DFT results

[PET-MAD, by classical dynamics at 300 K] Sc5Ti3N8 (R-3m), temperature: 1600: linear thermal expansion at 300 K in dynamics under a universal potential = 9.0 10⁻⁶/K
[PET-MAD, by classical dynamics at 300 K] ZnSiAsP (I212121), temperature: 1000: linear thermal expansion at 300 K in dynamics under a universal potential = 7.9 10⁻⁶/K